Simulation summary

| compound | space group | case | method | result |
|---|---|---|---|---|
| InGa3PSb3 | R3m | Sn substituting for Ga, 1 in 12 | r2SCAN | unit-cell parameter a 8.650 Å; lattice parameter c 10.57 Å; mean dopant-site bond length (CN = 4) 2.785 Å; relative change in volume per atom 2.132 % |
| (110) tetragonal YSc2Ni3 surface | No. 123 | thickness t = 4.5 Å | optPBE-vdW | average DOS within approximately ±0.2 eV of the Fermi level 0.802 states/eV per atom |